First-principles data

| Formula | Symmetry | Case | Functional | Remark | Isotropic hyperfine parameter a for zirconium-91 [MHz] |
|---|---|---|---|---|---|
| monoclinic zirconia | - | zirconium-site niobium (Nb_Zr), charge 0, spin 1/2, about C1 symmetry, nucleus: Zr with 7 O at 2.05 to 2.28 Å, 3.43 Å from the atom with the most spin | PBEsol on HSE06 geometries | hardly checked against measurements for such a metal; the isotropic part is numerically unsure by about 3 MHz; the isotropic part lacks core polarization | -13.5 |
| zircon-type ZrSiO₄ | - | hydrogen interstitial defect (Hᵢ), charge 0, spin 1/2, about C1 symmetry, nucleus: Zr with 8 O at 2.16 to 2.34 Å and 1 H at 2.53 Å, with the most spin | PBEsol on HSE06 geometries | hardly checked against measurements for such a metal; this charge is never the stable one; much of the isotropic part may be the PAW potential's error; the isotropic part is numerically unsure by about 3 MHz; the orbital term is left out, and may be large; the isotropic part lacks core polarization | 93.6 |
| ordered Hf₀.₅Zr₀.₅O₂ | Pc | oxygen-site fluorine next to hafnium-site aluminum (F_O–Al_Hf), polar orthorhombic phase, Hf and Zr in alternate (001) planes, charge -1, spin 1/2, on the O site with 2 Hf and 1 Zr at a mean 2.11 Å, about C1 symmetry, nucleus: Zr with 7 O at 2.04 to 2.30 Å, 3.55 Å from the atom with the most spin | r2SCAN on HSE06 geometries | hardly checked against measurements for such a metal; much of the isotropic part may be the PAW potential's error; the isotropic part is numerically unsure by about 3 MHz; the orbital term is left out, and may be large; the isotropic part lacks core polarization; in a test radical the isotropic part was over 25% off the all-electron value | -7.02 |
| α-alumina | - | aluminum-site zirconium next to aluminum-site zirconium (Zr_Al–Zr_Al), charge -1, spin 1/2, about Ci symmetry, nucleus: Zr with 6 O at 2.07 to 2.23 Å, part of the defect and with the most spin, mean of 2 alike | r2SCAN on HSE06 geometries | hardly checked against measurements for such a metal; much of the isotropic part may be the PAW potential's error; the isotropic part is numerically unsure by about 3 MHz; the orbital term is left out, and may be large; the isotropic part lacks core polarization; in a test radical the isotropic part was over 25% off the all-electron value | 8.18 |
| polar orthorhombic hafnium oxide | Pca2₁ | hafnium-site zirconium next to hafnium-site silicon (Zr_Hf–Si_Hf), charge +1, spin 1/2, about C1 symmetry, nucleus: Zr with 7 O at 2.00 to 2.71 Å, part of the defect, 2.71 Å from the atom with the most spin | PBEsol on HSE06 geometries | the isotropic part is numerically unsure by about 3 MHz; the electron may be partly the host's own; the isotropic part lacks core polarization | 2.41 |
| 2H-aluminum nitride | - | nitrogen monovacancy next to aluminum-site zirconium (V_N–Zr_Al), charge 0, spin 1, about Cs symmetry, nucleus: Zr with 4 N at 2.10 to 2.86 Å, part of the defect and with the most spin | PBEsol on HSE06 geometries | hardly checked against measurements for such a metal; much of the isotropic part may be the PAW potential's error; the isotropic part is numerically unsure by about 3 MHz; the orbital term is left out, and may be large; the isotropic part lacks core polarization | 14.6 |